Calculated properties

clean (111) surface of iridium, surface Ir atom (bonded to 9 Ir, and to N of the adsorbate; 0.1 Å above the adsorbate-free surface's top heavy atom) beside intact adsorbed NMe3, coverage 0.98 per nm² by PBEsol ΔSCF on r2SCAN+rVV10 geometries (remark: its lab check passed, but had no case like this) => BE(Ir 4f7/2) relative to the Fermi edge with single-line experimental calibration 60.63 eV, iridium 4f7/2 core-electron binding energy shift (ΔCEBE) from the same level in the substrate -0.18 eV